trigonal CuZnS2(11-20) surface (P3m1, no. 156), 5.5 Å thick layer; PBE; computed VBM–CBM gap 0.00 eV